Calculated properties

sodium thallium iodide Na₃Tl₂I₅ (R3̄m) by r2SCAN+rVV10 → basal-plane hole effective mass 1.5 m₀, effective mass of holes in the c direction 0.44 m₀